Computed values

[r2SCAN+rVV10] vacuum-separated Hf0.5Zr0.5O2 (100) slab containing 8 cation planes and constructed from the tetragonal structure (space group P42/nmc), Miller indices referred to a 3.6 × 3.6 × 5.2 Å cell, alternating Hf and Zr planes, under -3% biaxial strain, clean surfaces (remark: not checked against measurements): energy of the equally strained crystal that it was cut from relative to the bulk monoclinic (P21/c) phase without strain = 123.3 meV per cation
[LDA on r2SCAN+rVV10 geometries] vacuum-separated HfO2 (111) slab containing 5 cation planes and constructed from the nonpolar orthorhombic structure (space group Pbcn), Miller indices referred to a 4.9 × 5.7 × 5.2 Å cell, under -1.5% biaxial strain, clean surfaces (remark: not checked against measurements): energy of the equally strained crystal that it was cut from relative to the bulk monoclinic (P21/c) phase without strain = 184.8 meV per cation
[r2SCAN on r2SCAN+rVV10 geometries] isolated slab with 6 metal-atom layers built from bulk ferroelectric Pca21 ZrO2 in the (100) orientation, unpassivated film, in-plane lattice biaxially strained by +3%, c is the polar axis (remark: not checked against measurements): energy of the equally strained crystal that it was cut from relative to the bulk monoclinic (P21/c) phase without strain = 120.0 meV per cation